Calculated properties

RPBE on r2SCAN+rVV10 geometries predicts that an MFM capacitor at V = 0 (film: Pca21 Hf0.5Zr0.5O2 (001), both electrodes: TiN (111) with Ti termination) (8 cation planes thick, ordered alloy, rock-salt TiN strained to fit the film, single domain, polarization counted from cubic fluorite, with Sn in place of all the outermost cations at its top interface, at the bottom electrode) (remark: the same calculation in r2SCAN+rVV10 missed its lab check; an interface reacted; includes any change in the interface's bonding) has a ferroelectric modulation of the electron barrier height (polarisation away from minus towards the electrode) of 0.34 eV.

LDA on r2SCAN+rVV10 geometries gives a wurtzite Al0.67Sc0.33N(0001) film sandwiched between Ti-terminated TiN(111) electrodes under short-circuit conditions (8 cation planes thick, ordered alloy with zigzag chains of the rarer cation, rock-salt TiN strained to fit the film, single domain, with Si in place of all the outermost cations at its top interface, at the bottom electrode) (remark: the same calculation in r2SCAN+rVV10 missed its lab check; the electrode is strained by up to 5.6%; an interface reacted; carriers spilled into the film in r2SCAN+rVV10, so barriers and fields reflect a pinned band edge, not the interface; includes any change in the interface's bonding) a ferroelectric modulation of the electron barrier height (polarisation away from minus towards the electrode) of -1.11 eV.